triclinic Ba$_4$Si$_2$N$_4$Br$_2$ICl [P1] was studied in HSE06, where its density equals 4.128 g/cm³, its mean distance to the nearest neighbour equals 2.334 Å, its lattice constant a equals 6.072 Å, its lattice constant b equals 8.861 Å, its lattice constant c equals 9.093 Å and its mean distance from the Si site to its 2 nearest neighbours equals 1.603 Å. Pd5Ag4 [I4/mmm] was studied in PET-OMat-S (machine-learned potential) (remark: without LO-TO splitting), where its top optical phonon equals 170 cm-1. Within PBEsol, Re3FeCo4 [I4/mmm] is found to have an energy of formation of 0.0 eV/atom. Within MS-PBEl, ZrIr8 [I4/mmm] is found to have a density of states within about 0.2 eV of the Fermi level of 1.070 states/eV per atom.